{"compound": "A15 V3Ni", "system": "cell parameters taken from V3Ir", "method": "r2SCAN", "remark": "doubtful: the run may have ended in a false, metastable or unconverged electronic or spin state", "magnetization M [μB per atom]": 0.02}
{"compound": "LaInH6", "space_group": "R-3m", "method": "PBEsol", "remark": "without LO-TO splitting", "highest phonon wavenumber at q = 0 (without LO–TO splitting) [cm^-1]": 1378}
{"compound": "Au5In", "space_group": "P2/m", "method": "PET-OMat-S (machine-learned potential)", "remark": "doubtful", "Debye temperature (elastic) [K]": 108.8}
{"compound": "Li2SiS3", "space_group": "Cmc21", "method": "r2SCAN", "volume per atom [Å³ per atom]": 19.5}